First-principles data

tetragonal RuRh2(001) slab (I4/mmm, No. 139), 11.3 Å thick film; PBEsol; density of states within about 0.2 eV of the Fermi level 1.130 states/eV per atom